compound	case	functional	remark	result
low-density a-InGaZnO4 model with ρ = 5.53 g·cm⁻³	Ga atom (bonded to 4 O; 3.64 Å from the defect) at an O vacancy holding two H (charge +2; as one H on metal and a hydroxyl; the missing O was bonded to 2 In and 2 Zn; nearest metals In at 1.9 Å, In at 2.1 Å, Zn at 2.4 Å, Zn at 3.1 Å and Ga at 3.6 Å)	LAK on r2SCAN geometries	such values missed their lab check; a learned potential made the glass	⁷¹Ga NMR quadrupolar coupling parameter C_Q -24.1 MHz
a-InGaZnO (In:Ga:Zn = 3:1:1)	Ga atom (bonded to 5 O; 3.70 Å from the defect) at interstitial H (charge -1; as H on metal; nearest metals Zn at 1.7 Å, In at 1.9 Å, In at 3.0 Å, In at 3.3 Å and Ga at 3.4 Å)	LAK on r2SCAN geometries	such values missed their lab check; a learned potential made the glass; usually not the lowest form at this charge	⁷¹Ga NMR quadrupolar coupling parameter C_Q 13.8 MHz
amorphous In-Ga oxide (In:Ga = 2:1)	Ga atom (bonded to 4 O; 2.57 Å from the defect) at an O vacancy (charge 0; the missing O was bonded to 2 In and 1 Ga; nearest metals In at 1.7 Å, In at 1.7 Å, Ga at 2.6 Å, Ga at 3.1 Å and Ga at 3.3 Å)	r²SCAN	such values missed their lab check; a learned potential made the glass; it may ionize in a larger cell	⁷¹Ga NMR quadrupolar coupling parameter C_Q -16.3 MHz; EFG tensor asymmetry 0.20
a-InGaZnO (In:Ga:Zn = 1:2:1)	Ga atom (bonded to 4 O at 1.83 to 1.85 Å), defect-free, melt-quenched sample 1	LAK on r2SCAN geometries	such values missed their lab check; a learned potential made the glass	⁷¹Ga NMR quadrupolar coupling parameter C_Q 11.0 MHz
amorphous In-Ga-Zn oxide (In:Ga:Zn = 5:1:3)	Ga atom (bonded to 4 O; 3.52 Å from the defect) at an O vacancy (charge 0; the missing O was bonded to 2 In, 1 Ga and 1 Zn; nearest metals Ga at 1.8 Å, In at 2.1 Å, In at 2.1 Å, Zn at 2.5 Å and Ga at 3.5 Å)	HSE06 on r2SCAN geometries	such values missed their lab check; a learned potential made the glass	⁷¹Ga NMR quadrupolar coupling parameter C_Q 8.5 MHz
a-InGaZnO (In:Ga:Zn = 1:4:1)	Ga atom (with a share of the trapped electrons; neighbours O at 1.85, 1.88 and 2.08 Å; nearest metal In at 2.65 Å; 3.49 Å from the defect) at interstitial H (charge -1; as a hydroxyl; nearest metals Ga at 2.4 Å, In at 2.4 Å, Ga at 2.6 Å, Ga at 2.7 Å and Ga at 3.3 Å)	LAK on r2SCAN geometries	such values missed their lab check; a learned potential made the glass; metals trap two of the electrons, and in HSE06 such forms are almost never as stable as charge +1; includes a lasting rearrangement of the glass	⁷¹Ga NMR quadrupolar coupling parameter C_Q -32.9 MHz; EFG tensor asymmetry 0.78
a-InGaZnO (In:Ga:Zn = 3:2:1)	Ga atom (neighbours O at 1.83, 1.85, 1.86 and 1.92 Å; nearest metal Zn at 2.79 Å; 2.92 Å from the defect) at interstitial H (charge +1; as a hydroxyl; nearest metals In at 2.5 Å, In at 2.7 Å, In at 2.7 Å, In at 2.9 Å and Ga at 2.9 Å)	LAK on r2SCAN geometries	such values missed their lab check; a learned potential made the glass; the sign means little, as η is near 1	⁷¹Ga NMR quadrupolar coupling parameter C_Q -16.0 MHz; EFG tensor asymmetry 0.96
amorphous In-Ga-O with In:Ga = 1:2	Ga atom (bonded to 5 O; 3.89 Å from the defect) at interstitial H (charge -1; as H on metal; nearest metals Ga at 1.5 Å, Ga at 2.2 Å, Ga at 2.8 Å, Ga at 3.1 Å and Ga at 3.7 Å)	HSE06 on r2SCAN geometries	such values missed their lab check; a learned potential made the glass; usually not the lowest form at this charge; includes a lasting rearrangement of the glass; the sign means little, as η is near 1	⁷¹Ga NMR quadrupolar coupling parameter C_Q -15.8 MHz